Calculated properties

We ran r²SCAN+U on MgNiCoF<sub>6</sub> (space group P-31c) (remark: without LO-TO splitting) and found that its top zone-centre optical mode is 545 cm-1.
We ran r²SCAN+rVV10 on C<sub>2</sub>H<sub>6</sub>N<sub>4</sub>O<sub>4</sub>PRb (space group Fdd2) (remark: without LO-TO splitting) and found that its top zone-centre optical mode is 3563 cm-1.
We ran r²SCAN on YBiO<sub>4</sub> (space group I4<sub>1</sub>/a) (remark: has imaginary modes; without LO-TO splitting) and found that its top zone-centre optical mode is 634 cm-1.
We ran r²SCAN on Au<sub>7</sub>P<sub>10</sub>I (space group P-31m) (remark: without LO-TO splitting) and found that its top zone-centre optical mode is 523 cm-1.